Simulation summary

tetragonal Co2 Sn2 Th1 (space group P4/nmm, no. 129); r2SCAN; atomic volume: 19.9 Å³ per atom